ZrB2 (zirconium boride) (space group P6/mmm), vacancy-mediated La diffusion, Zr-site substitutional–vacancy pair, vacancy also on the Zr site; r²SCAN (remark: not checked against measurements; activation energies built on it missed their lab check); migration energy in the (001) plane 5.80 eV; upper limit on the migration energy for diffusion in all three dimensions 9.14 eV; highest transition-state energy among the impurity hops, referenced to the ground-state impurity–vacancy complex 3.14 eV
zinc-blende InP (space group F-43m), P on In's site, net spin 0 μB at charge +2 and 1 μB at charge +1; HISS (remark: this method missed its lab check); transition level ε(+/2+) measured from the VBM 1.16 eV; transition level ε(+/2+) measured down from the CBM 0.57 eV
dissociation of adsorbed CCCHCHCO into adsorbed CCHCHCC and O on Rh(100); RPBE//rev-vdW-DF2 (remark: not checked against measurements); reaction energy with each species adsorbed separately 0.42 eV
NH3 on η2-CuAl(001) with mixed Al/Cu termination (cell axes ordered b < c < a); detailed balance with unit sticking on rev-vdW-DF2 (remark: this method missed its lab check on binding energies); log10 of the desorption rate constant in s⁻¹ at 200 °C 4.6; log10 of the desorption rate constant in s⁻¹ at 300 °C 6.4; log10 of the desorption rate constant in s⁻¹ at 400 °C 7.7